First-principles data

crystal & symmetry & system & theory & remark & result \\
\hline
Co2Ag2Al3 & Cm & +1% uniaxial strain along [001] & DFT-PBE & - & longest Ag–neighbour distance in the first coordination sphere 3.296 Å; mean transverse normal strain -0.313 % \\
GeSSe & - & nanosheet, under an in-plane biaxial strain of -1.6% & DFT-PBEsol & doubtful & WF 5.31 eV \\
Pb2NiSe2Te & P3m1 & - & MACE-MPA-0 (machine-learned potential) & doubtful: it relaxed to a cell whose proportions differ from the given one's by over 8% & lowest optical phonon frequency at Γ (imaginary shown as negative) 41.96 cm⁻¹ \\
TiNbC2 & P4/mmm & - & DFT-PBEsol & - & theoretical energy gap 0.00 eV \\